First-principles data

Formula; Space group; Case; Functional; Result
antiperovskite Ba3SnO; Pm-3m; +3.6% biaxial strain in the (110) plane; PBE0-1/3; "energy relative to the unstrained structure 24.28 meV atom⁻¹; average of the two in-plane principal stresses (tension taken as positive) 3.032 GPa"
ScIn₃S₆; #148; biaxial ε∥ = -1%, (101̄0) plane; PET-OMat-S (machine-learned potential); "energy relative to the unstrained structure 1.474 meV atom⁻¹; average of the two in-plane principal stresses (tension taken as positive) -1.053 GPa"
Cu₂SnTe₃; #44; biaxial ε∥ = +1%, (010) plane; HSE06; "energy relative to the unstrained structure 1.709 meV atom⁻¹; average of the two in-plane principal stresses (tension taken as positive) 0.928 GPa"
Na3Ag3As2; R-3m; +3.6% uniaxial strain along [1-100]; PBEsol; "energy relative to the unstrained structure 2.869 meV atom⁻¹; uniaxial stress (+ tensile, − compressive) 1.155 GPa"
Pb₅CdSeTe₅; #156; biaxial ε∥ = -0.8%, (0001) plane; GFN1-xTB (tight binding); "energy relative to the unstrained structure 0.746 meV atom⁻¹; average of the two in-plane principal stresses (tension taken as positive) -0.453 GPa"
Sr₄PdAu₃; #25; [001] axis strained uniaxially by +0.75%; r2SCAN; "energy relative to the unstrained structure 0.221 meV atom⁻¹; uniaxial stress (+ tensile, − compressive) 0.368 GPa"
HfCoSi; #62; biaxial ε∥ = -2%, (010) plane; MACE-MPA-0 (machine-learned potential); "energy relative to the unstrained structure 9.714 meV atom⁻¹; average of the two in-plane principal stresses (tension taken as positive) -5.562 GPa"
LaAuZn₂Si; #44; [100] axis strained uniaxially by -2.4%; PET-MAD-S 1.6 (machine-learned potential); "energy relative to the unstrained structure 3.216 meV atom⁻¹; uniaxial stress (+ tensile, − compressive) -2.252 GPa"
SiN2; Pa-3; -1.2% uniaxial strain along [001]; r2SCAN; "energy relative to the unstrained structure 2.610 meV atom⁻¹; uniaxial stress (+ tensile, − compressive) -9.289 GPa"
LiNbO3-type ZnGeO₃; #161; biaxial ε∥ = -0.8%, (112̄0) plane; LDA; "energy relative to the unstrained structure 1.416 meV atom⁻¹; average of the two in-plane principal stresses (tension taken as positive) -3.063 GPa"
Cu₃AsS₄; #215; biaxial ε∥ = -0.8%, (001) plane; MACE-MPA-0 (machine-learned potential); "energy relative to the unstrained structure 0.449 meV atom⁻¹; average of the two in-plane principal stresses (tension taken as positive) -0.482 GPa"
ordered In₀.₇₅Ga₀.₂₅As₀.₂₅Sb₀.₇₅; #160; biaxial ε∥ = +0.8%, (101̄0) plane; PBEsol; "energy relative to the unstrained structure 0.959 meV atom⁻¹; average of the two in-plane principal stresses (tension taken as positive) 0.647 GPa"
Pd₆AuCu₂Sn₃; #47; biaxial ε∥ = -0.75%, (010) plane; SevenNet-0 (machine-learned potential); "energy relative to the unstrained structure 0.743 meV atom⁻¹; average of the two in-plane principal stresses (tension taken as positive) -0.990 GPa"
Co3Ni2; P4/mmm; +0.75% biaxial strain in the (110) plane; PET-OMat-S (machine-learned potential); "energy relative to the unstrained structure 0.846 meV atom⁻¹; average of the two in-plane principal stresses (tension taken as positive) 1.592 GPa"
KLiZn₃O₄; #8; biaxial ε∥ = +1%, (001) plane; PET-MAD-S 1.6 (machine-learned potential); "energy relative to the unstrained structure 0.999 meV atom⁻¹; average of the two in-plane principal stresses (tension taken as positive) 1.294 GPa"
CaTi₂O₄; #63; +3% shear, axes [100] and [001]; PET-OMat-S (machine-learned potential); "energy relative to the unstrained structure 2.823 meV atom⁻¹; shear stress component 2.675 GPa"
In₃PAs₂; #44; biaxial ε∥ = -0.8%, (001) plane; r2SCAN; "energy relative to the unstrained structure 0.961 meV atom⁻¹; average of the two in-plane principal stresses (tension taken as positive) -0.682 GPa"
L12 TiPd₃; -; -3% equibiaxial strain in (111), other strain components zero; MEAM (force field); "energy relative to the unstrained structure 39.16 meV atom⁻¹; average of the two in-plane principal stresses (tension taken as positive) -15.37 GPa"
Hg2Zn3Te5; I-4m2; +3% biaxial strain in the (001) plane, other dimensions held; SevenNet-l3i5 (machine-learned potential); "energy relative to the unstrained structure 14.32 meV atom⁻¹; average of the two in-plane principal stresses (tension taken as positive) 2.221 GPa"
ordered Hf₀.₆Ti₀.₄Se₁.₈Te₀.₂; #156; [112̄0] axis strained uniaxially by -4.5%; r2SCAN+D3(BJ); "energy relative to the unstrained structure 19.06 meV atom⁻¹; uniaxial stress (+ tensile, − compressive) -5.567 GPa"
La2HfRh4Ge3; P-4m2; +1% biaxial strain in the (100) plane; MACE-MPA-0 (machine-learned potential); "energy relative to the unstrained structure 1.824 meV atom⁻¹; average of the two in-plane principal stresses (tension taken as positive) 1.463 GPa"
ZrAs₂O₆F₂; #164; ε = +2.4% along [0001], all other strain components zero; rev-vdW-DF2; "energy relative to the unstrained structure -0.228 meV atom⁻¹; uniaxial stress (+ tensile, − compressive) 0.279 GPa"
MoNi3; Pmmn; +2.4% biaxial strain in the (001) plane, other dimensions held; MACE-MPA-0 (machine-learned potential); "energy relative to the unstrained structure 21.36 meV atom⁻¹; average of the two in-plane principal stresses (tension taken as positive) 11.24 GPa"
RuPt2AgCu4; R-3m; +0.5% biaxial strain in the (11-20) plane; PET-OMat-S (machine-learned potential); "energy relative to the unstrained structure 0.603 meV atom⁻¹; average of the two in-plane principal stresses (tension taken as positive) 1.394 GPa"